Calculated properties

* MgInCrS4 (space group Imma): r²SCAN shifted to the HSE06 gap calculated excess of the optical onset over the energy gap 0.37 eV, energy at which direct absorption first reaches 10 per micrometre 3.17 eV, direct absorption coefficient at 589 nm 0.00 per μm, ideal solar cell efficiency for a 0.5 μm thick absorber with direct absorption only 6.1 %